Computed values

Ru(0001)-(2×2) with 0.25 ML of O in hcp sites, surface Ru atom (bonded to 9 Ru, and to O of the adsorbate; 1.2 Å below the adsorbate-free surface's top heavy atom) beside intact adsorbed H2O, coverage 0.99 per nm² / RPBE ΔSCF on r²SCAN+rVV10 geometries / Ru 3d5/2 core-level binding energy relative to E_F (calibrated against one experimental peak) 279.71 eV / binding energy offset of the ruthenium 3d5/2 photoemission peak from the substrate's own peak -0.28 eV
clean RuAl(110) surface, surface Ru atom (bonded to H, 6 Al and 4 Ru, and to 2 C of the adsorbate; 0.2 Å above the adsorbate-free surface's top heavy atom) beside intact adsorbed acetylacetone (enol), coverage 1.00 per nm² / RPBE ΔSCF on r²SCAN+rVV10 geometries (remark: its lab check passed, but had no case like this; its calibration, in a metal, may not carry over) / Ru 3d5/2 core-level binding energy relative to E_F (calibrated against one experimental peak) 278.94 eV